[r2SCAN] orthorhombic MgO₈Si₂Zn₃ (Imm2, no. 44), neutral O vacancy defect (next to 1 Si and 3 Zn), relative to the pure elements, supercell of 28 atoms: formation enthalpy = 4.85 eV